{"compound": "Sn2Ti2TeS3Se4", "space_group": "No. 1", "method": "DFT (PBEsol)", "bulk modulus [GPa]": 15}
{"compound": "La2PdGa", "space_group": "P4/mmm", "method": "DFT (PBEsol)", "bulk modulus [GPa]": 67}
{"compound": "Zn2CaSrSi2", "space_group": "No. 164", "method": "MACE-MPA-0 (machine-learned potential)", "bulk modulus [GPa]": 45}
{"compound": "CsScS2", "space_group": "P63/mmc", "method": "DFT (PBEsol)", "bulk modulus [GPa]": 51}
{"compound": "V4N2PAs", "space_group": "No. 187", "method": "MACE-MPA-0 (machine-learned potential)", "bulk modulus [GPa]": 178}
{"compound": "YAg5", "space_group": "No. 123", "method": "MACE-MPA-0 (machine-learned potential)", "bulk modulus [GPa]": 73}
{"compound": "AuLiSrGeS2Se2", "space_group": "No. 1", "method": "DFT (PBEsol)", "bulk modulus [GPa]": 36}
{"compound": "NiZnY2B2N2", "space_group": "No. 115", "method": "MACE-MPA-0 (machine-learned potential)", "bulk modulus [GPa]": 166}
{"compound": "Y2NiAuC", "space_group": "P4/mmm", "method": "MACE-MPA-0 (machine-learned potential)", "bulk modulus [GPa]": 105}
{"compound": "PtPdNa4Se4", "space_group": "No. 8", "method": "SevenNet-0 (machine-learned potential)", "bulk modulus [GPa]": 30}
{"compound": "ZnMg3STe3", "space_group": "No. 160", "method": "HSE06 hybrid DFT", "bulk modulus [GPa]": 44}
{"compound": "AuCu3Ag4Sb4", "space_group": "No. 121", "method": "DFT (PBEsol)", "bulk modulus [GPa]": 96}
{"compound": "Hg4O2TeS", "space_group": "No. 8", "method": "MACE-MPA-0 (machine-learned potential)", "bulk modulus [GPa]": 54}
{"compound": "TlNaSe2S", "space_group": "No. 8", "method": "DFT (PBEsol)", "bulk modulus [GPa]": 23}
{"compound": "Pd2AgZn", "space_group": "P4/mmm", "method": "HSE06 hybrid DFT", "bulk modulus [GPa]": 130}
{"compound": "Cd8PtCu3", "space_group": "No. 221", "method": "PET-OMAD-S (machine-learned potential)", "bulk modulus [GPa]": 75}
{"compound": "Al5InN6", "space_group": "No. 146", "method": "DFT (PBEsol)", "bulk modulus [GPa]": 189}
{"compound": "Rb3Cl2Br", "space_group": "No. 164", "method": "DFT (PBEsol)", "bulk modulus [GPa]": 16}
{"compound": "LiMgCa", "space_group": "No. 107", "method": "DFT (PBEsol)", "bulk modulus [GPa]": 22}
{"compound": "Rh4Zr4ZnMg3", "space_group": "No. 107", "method": "DFT (PBEsol)", "bulk modulus [GPa]": 105}
{"compound": "InCuNiRh", "space_group": "No. 216", "method": "PET-OMat-S (machine-learned potential)", "bulk modulus [GPa]": 155}
{"compound": "Ag2Tl2SeTe", "space_group": "No. 187", "method": "DFT (PBEsol)", "bulk modulus [GPa]": 39}
{"compound": "Sc5SbP4", "space_group": "No. 71", "method": "PET-OMAD-S (machine-learned potential)", "bulk modulus [GPa]": 93}
{"compound": "Zr2BiNaO6", "space_group": "No. 146", "method": "SevenNet-0 (machine-learned potential)", "bulk modulus [GPa]": 98}
{"compound": "NbHfZrN3", "space_group": "No. 156", "method": "DFT (PBEsol)", "bulk modulus [GPa]": 292}
{"compound": "Ni2AgIn", "space_group": "P4/mmm", "method": "HSE06 hybrid DFT", "bulk modulus [GPa]": 135}
{"compound": "Sn5Ge4Si3", "space_group": "No. 156", "method": "DFT (PBEsol)", "bulk modulus [GPa]": 57}
{"compound": "SnGa6ZnN8", "space_group": "No. 111", "method": "PET-OMat-S (machine-learned potential)", "bulk modulus [GPa]": 154}
{"compound": "Ba3PdO4", "space_group": "I4/mmm", "method": "DFT (PBEsol)", "bulk modulus [GPa]": 90}
{"compound": "GaTlAg2SSe3", "space_group": "No. 1", "method": "DFT (PBEsol)", "bulk modulus [GPa]": 54}
{"compound": "ZrNbSi2", "space_group": "P21/m", "method": "DFT (PBEsol)", "bulk modulus [GPa]": 173}
{"compound": "MoLuO4I", "space_group": "No. 12", "method": "B3LYP", "bulk modulus [GPa]": 67}